DFT results

Formula  Space group  Case  Method  Remark  Principal ⁹¹Zr hyperfine value (smallest in size) [MHz]  Principal ⁹¹Zr hyperfine value (middle in size) [MHz]  Principal ⁹¹Zr hyperfine value (largest in size) [MHz]
monoclinic ZrO2  #14  Cr substituting for Zr (CrZr), charge 0, spin 1, about C1 symmetry, nucleus: Zr with 7 O at 2.06 to 2.28 Å, 3.27 Å from the atom with the most spin  hybrid DFT (HSE06)  hardly checked against measurements for such a metal; the isotropic part is numerically unsure by about 3 MHz; the isotropic part lacks core polarization  -4.37  -4.96  -6.31